According to DFT (r2SCAN), Sb2Te3 (antimony(III) telluride) [No. 167] (remark: doubtful: the cells may differ in a second way, such as a distortion that only some of them made, so their differences needn't come from the stated change) has a smallest first-neighbour distance of antimony of 3.021 Å.
At the DFT (r2SCAN) level, Cu3Pd3In2SnSb [No. 6] shows a smallest first-neighbour distance of antimony of 2.471 Å and a maximum first-shell bond length around antimony of 2.952 Å.
At the hybrid DFT (HSE06) level, Al2B4As3PSb2 [No. 8] shows a smallest first-neighbour distance of antimony of 2.244 Å and a maximum first-shell bond length around antimony of 2.277 Å.
According to DFT-PBEsol, InAl5Sb6 [No. 6] has a smallest first-neighbour distance of antimony of 2.646 Å and a maximum first-shell bond length around antimony of 2.804 Å.
According to hybrid DFT (HSE06), BaSbO3 [No. 12] has a smallest first-neighbour distance of antimony of 2.006 Å and a maximum first-shell bond length around antimony of 2.243 Å.
At the DFT (r2SCAN) level, Ti4Ru6Bi2SbAs [Cm] shows a smallest first-neighbour distance of antimony of 2.596 Å and a maximum first-shell bond length around antimony of 3.090 Å.
According to r2SCAN+D3(BJ), C8H7SbTe2 [No. 4] has a smallest first-neighbour distance of antimony of 1.775 Å and a maximum first-shell bond length around antimony of 1.775 Å.